Computed values

When a (11-20) film of Ir2CoAl (about 8 Å thick, with Cu for the outermost Al) is calculated with GGA-PBEsol, the net magnetization is 0.36 μB per atom.

When a (110)-oriented surface of RuFeIr₄ [Pmmm] (film thickness 8.7 Å) is calculated with MACE-MPA-0 (machine-learned potential), the surface energy per unit area is 2.35 J m-2.

When the S_Br defect (5-fold site) in K₂NiBr₅ [P4/mmm] (sublattice concentration 1/20) is calculated with PBEsol+DMFT (remark: doubtful: the result may owe much to the strain of another method's geometry), the maximum dynamically screened moment of a d shell in the paramagnetic state is 1.449 Bohr magnetons and the largest instantaneous d-shell magnetic moment is 1.681 Bohr magnetons.

We ran r2SCAN meta-GGA on Co substituting for Cd in CdIn2O4 [I41/amd] (1 in 4) and found that its total spin moment per cell is 3.001 Bohr magnetons and its largest atomic spin magnetic moment is 2.599 Bohr magnetons.

We ran PBEsol+DMFT on a (001)-oriented surface of RhNi₃ [Pmmn] (film thickness 8.8 Å) and found that its maximum dynamically screened moment of a d shell in the paramagnetic state is 0.553 Bohr magnetons, its largest instantaneous d-shell magnetic moment is 1.245 Bohr magnetons and its QP mass enhancement is 2.076.

We ran r2SCAN meta-GGA on a neutral Ni vacancy (next to 3 Co, 4 Fe, 3 Ni and 2 Pt) in Fe3Co2Pt3Ni4 [Pm] (24-atom cell) and found that its DOS within ~0.4 eV of E_F is 0.616 states/eV per atom, its DOS spin polarization near E_F is -47.59 %, its total spin moment per cell is 33.2 Bohr magnetons and its largest atomic spin magnetic moment is 3.188 Bohr magnetons.

When a (110)-oriented surface of Ca₂AuGa [Fm3̄m] (film thickness 10.2 Å) is calculated with rMS-RPBEl (remark: doubtful: it includes the strain energy of another functional's geometry), the surface energy per unit area is 0.61 J m-2.

We ran HSE06 hybrid DFT on a (100)-oriented surface of V₈Cr [I4/mmm] (film thickness 13.3 Å) and found that its calculated E_gap is 0.00 eV.

We ran GGA-PBEsol on the neutral Al_Ba defect (14-fold site) in Ba₄SrGaAl₅ [P6̄m2] (44-site supercell, all Δμ = 0 relative to the elemental phases) and found that its E_form is 1.38 eV.

When La₃Pd₂Si₂N₃ [I4/mmm] is calculated with GGA-PBEsol, the DOS within ~0.2 eV of E_F is 0.377 states/eV per atom, the VRH shear modulus G is 62.54 GPa, the Hill-averaged Young's modulus is 163.8 GPa, the elastic stiffness coefficient c11 is 180.0 GPa, the elastic stiffness coefficient c12 is 114.8 GPa and the elastic stiffness coefficient c13 is 104.4 GPa.

We ran GGA-PBEsol on the Au_Zn defect (site 1 of 2) in Cd₂Zn₃Se₅ [I4̄m2] (sublattice concentration 1/9) (remark: doubtful: it relaxed to a cell whose proportions differ from the given one's by over 8%) and found that its ΔE_sub is 2.18 eV.

We ran r2SCAN meta-GGA on the neutral V_Sr defect in Sr₄RuFe₃O₁₂ [P4/mmm] (40-site supercell, all Δμ = 0 relative to the elemental phases) and found that its E_form is 8.56 eV.